Formula; Symmetry; Theory; Density [g/cm³]; Mean distance to the nearest neighbour [Å]; Lattice constant a [Å]; Lattice constant b [Å]; Lattice constant c [Å]; Mean distance from Pb to its 11 nearest neighbours [Å]
Ba2CaPbTi4O12; Fmm2; DFT-HSE06; 6.035; 2.006; 7.791; 11.24; 11.38; 2.783